TaMn2Ga (P4/mmm), Sc substituting for Ta, 1 in 8
functional: PBEsol
substitution energy: 0.39 eV

TaAu, (101) film, about 12 Å thick ({111} on the underlying cubic axes), with Nb for the outermost Ta
functional: HISS
work function: 4.55 eV

monoclinic MgMn₄O₈ (C2, no. 5), substitutional N on the O site (site 4 of 4), 1 in 16
functional: PBEsol+DMFT
largest lasting moment of a d shell in the paramagnet: 3.849 μB
largest instantaneous moment of a d shell: 3.938 μB

monoclinic Zr₃Se₄Te₂ (C2/m, no. 12), sheet, 1 layer
functional: r2SCAN+D3(BJ)
calculated band gap: 0.22 eV

(101)-oriented tetragonal Ir₃Ge surface (I4/mcm, no. 140), 6.6 Å film
functional: PBEsol
surface energy: 2.22 J/m2

orthorhombic Ta₃V₂Ni (Cmmm, no. 65)
functional: HSE06
calculated band gap: 0.00 eV

monoclinic InCrGaF₆ (C2, no. 5), neutral In interstitial, 27-atom cell, from the pure elements
functional: HSE06
defect formation energy: 1.64 eV

trigonal Ba₃ZrTi₂O₉ (P-3m1, no. 164), neutral Ti-site vacancy, 30-atom cell
functional: PBEsol+U
calculated widest gap near the Fermi level: 1.975 eV
calculated gap between filled and empty levels: 0.000 eV